Calculated properties

rev-vdW-DF2 run on H2O2 adsorbed on Ir(111) precovered with 2.9 CH2CHCH2 per nm², 1.03 nm² cell finished: intramolecular O–H bond length of the adsorbed species = 1.00 Å, intra-adsorbate O–O bond length = 1.46 Å